DFT results

[HSE06-D3(BJ)//r2SCAN+rVV10] bare α-Al2O3(0001), reaction AlCl3* + PMe3(g) → AlCl3(PMe3)* at a top Al atom (originally bonded to 3 O), 1.37 nm² cell (remark: not checked against measurements; a state may be metastable): reaction energy of the ligand's uptake = 0.87 eV
[CCSD(T)//ωB97X-D3(BJ)] the gas-phase dissociative ionization e⁻ + Co(SiH3)(CO)2 → Co(SiH3)(CO) + CO⁺ + 2 e⁻ (remark: not checked against measurements; a ground state's spin is unsure): thermochemical threshold energy at 0 K = 14.98 eV
[r2SCAN on r2SCAN+rVV10 geometries] α-cristobalite SiO2(101) slab with single (Q3) silanols at a coverage of 4.9 nm⁻², surface O atom (bonded to H and Si, and to Ru of the adsorbate; 0.3 Å below the adsorbate-free surface's top heavy atom) beside the adsorbed product of the step O-Ru(C5H5)* + H2 → O-RuH* + CpH (earlier: RuCp2 binds at O-H and loses Cp as CpH), areal coverage of 0.61 per square nanometer (remark: the product may have lower forms): Bader charge of O (ground state) = -1.45 e, Bader charge of O (with the core hole, counting its charge) = -0.87 e
[B2GP-PLYP-D3(BJ)//ωB97X-D3(BJ)] gaseous CF3COF, name: trifluoroacetyl fluoride (remark: not checked against measurements): anion vertical detachment energy = 1.84 eV
[transition-state theory on rev-vdW-DF2//r2SCAN+rVV10 (no better than guessing on published processes)] bare W(110) versus methylated amorphous SiO2 (a model of SiOCH), with 2.8 Si-CH3 and 1.4 OH per nm², initial uptake of bis(ethylcyclopentadienyl)ruthenium after the inhibitor acetic acid (100 Pa; a layer with a one-molecule gap in each cell wherever it stays, which leaves SiOCH with none), precursor partial pressure 10 Pa (remark: this method missed its lab check on sticking probabilities; first steps on ideal surfaces, not a film's selectivity; one patch of a glass that a learned potential made; the slab may have a lower form; this approach missed its lab check on selectivity; uptake on SiOCH may be too high; uptake on W(110) is rough): log10 of the uptake rate on W(110) over that on SiOCH (250 °C) = -0.6, log10 of the uptake rate on W(110) over that on SiOCH (350 °C) = -1.3
[r2SCAN] ordinary oxygen site in the vicinity of the interface of amorphous HfO2 on amorphous InGaZnO4, 0.9 Å into the amorphous InGaZnO4 from interface 2, total charge +1, reaction: O-H → H on another O, sought towards the channel's middle (remark: one path at one site in one model; only H's modes are counted; not checked against measurements): zero-point correction to the forward barrier (with hydrogen) = -0.135 eV, zero-point correction to the forward barrier (with deuterium) = -0.095 eV, zero-point correction to the reverse barrier (with hydrogen) = -0.139 eV, zero-point correction to the reverse barrier (with deuterium) = -0.098 eV, zero-point correction to the reaction energy (with hydrogen) = 0.004 eV, zero-point correction to the reaction energy (with deuterium) = 0.003 eV
[PBE0-D3(BJ) on r2SCAN+rVV10 geometries] amorphous hydrogenated silicon carbide (a-SiC:H) containing 42 at.% hydrogen (Si40C44H60 model), reaction Si-C + HF → Si-F + H-C of one molecule with one Si-C bond, at one 1.9 Å bond chosen for a low-lying TS, where the attacked Si has 4 C neighbors and the leaving C has 4 Si, at 84°, 104° and 136° to the bond (remark: not checked against measurements; the glass is a bond-switching model): energy of the molecule beside the bond before it reacts (relative to the free gas and the empty glass) = -0.37 eV
[PBE0-D3(BJ)] gas-phase reaction Cu(tfac) → Cu + tfac, tfac: trifluoroacetylacetonato: shortest Cu-O distance to the leaving ligand in the reactant = 1.885 Å, longest Cu-O distance to the leaving ligand in the reactant = 1.889 Å, total Wiberg-Mayer bond order to the leaving ligand = 0.57, Bader charge on the leaving ligand in the reactant = -0.72 e, electronic dissociation energy to unrelaxed fragments = 391 kJ/mol
[r2SCAN] self-trapped holes (a peroxide at charge +2) in amorphous InGaZnO4 of low density (4.75 g/cm³), on atoms within a few Å of an O site at the top of the valence band, originally bonded to Zn at 2.00 Å, Zn at 2.07 Å, Zn at 2.18 Å, In at 2.20 Å, Fermi level at the conduction band minimum, against the perfect film (remark: a learned potential made the glass; not checked against measurements, and a related check on crystals missed; a single hole may be bound too weakly; one site in one model; the holes would rather be in the valence band): formation energy (charge +1) = 1.61 eV
[LDA] wurtzite Al0.75Sc0.25N containing 8.33 at.% boron relative to total cations, (0001) layer, 0% biaxial strain, one quasi-random Al32Sc12B4N48 structure, lowest polarization-inversion path found with no constraint on the path, 48 formula units (remark: not checked against measurements): switching barrier = 48.7 meV per formula unit
[PBE0-D3(BJ)//ωB97X-D3(BJ)] gas-phase dissociative ionization e⁻ + GaMe2(NSi2H6) → GaMe2⁺ + NSi2H6 + 2 e⁻ (remark: not checked against measurements): thermochemical threshold energy at 0 K = 10.07 eV
[PBEsol] (Zn, Hf)-codoped w-GaN with Zn on 8.33% and Hf on 8.33% of cation sites, relaxed lattice parameters and positions (zero stress), one Ga40Zn4Hf4N48 SQS, no configurational averaging (remark: not checked against measurements): electromechanical coupling kt² = 3.5 %
[rev-vdW-DF2] loss of one H atom from adsorbed CH3NCH2 to the surface, forming CH3NCH* and H*, on Si-terminated NiSi2(111): C-H distance in the transition state (breaking bond) = 1.70 Å, magnitude of the transition state's imaginary frequency (rigid slab) = 776 cm-1, net Bader charge on the adsorbate in the transition state = -1.40 e, zero-point correction to the forward barrier = -0.15 eV
[LDA] monoclinic (P21/c) ZrO2 with Ge on 6.25% of the cation sites, clamped to the polar phase's (001) plane at +3% biaxial strain, in its own lowest orientation, one quasi-random Zr30Ge2O64 cell (remark: not checked against measurements): shortest edge of the pseudocubic cell = 5.033 Å, middle edge of the pseudocubic cell = 5.148 Å, longest edge of the pseudocubic cell = 5.385 Å
[r2SCAN] amorphous In-Zn oxide (In:Zn = 1:5), O atom (bonded to 4 Zn at 1.94 to 2.15 Å), defect-free, quenched sample 1 (remark: such values missed their lab check; a learned potential made the glass): quadrupole coupling C_Q of ¹⁷O = 1.54 MHz, field-gradient asymmetry η = 0.78
[optB88-vdW//rev-vdW-DF2] decomposition of surface-bound BHF to surface-bound BH and fluorine adatom on Rh(211) (remark: not checked against measurements): reaction energy (each species adsorbed separately) = -0.18 eV